Within r2SCAN+D3(BJ), Cu₃KP₂Rb₂ (R3̄m) (remark: doubtful: it includes the strain energy of another functional's geometry) is found to have a formation energy from the elements of -0.35 eV atom⁻¹.